Simulation summary

crystal; space group; system; theory; remark; result; measured
La₄As₂SbBi; P2/m; uniaxially strained by -1.2% along [100]; r2SCAN; -; average volume per atom 32.6 Å³ per atom; -
NbCr₃Al₂C₂; P3m1; -; HSE06; without LO-TO splitting; highest Γ-point phonon frequency 710 cm^-1; -
Pd₄Cu₅; C2/m; -; PBEsol; -; "reflectivity R(λ = 589 nm) 64.32 %; RI at 589 nm 2.057; extinction coefficient k at 589 nm 3.704; RI at 193 nm 0.962; extinction coefficient k at 193 nm 1.603"; -
D019 Mn₃Ga; -; P = 4 GPa; r2SCAN; not the ground state; net magnetization 2.56 μB per atom; Mn3Ga (Ni3Sn type (D0_19), P63/mmc) at ambient pressure: saturation moment per atom = 0.015 μB (0 K, from saturation magnetization)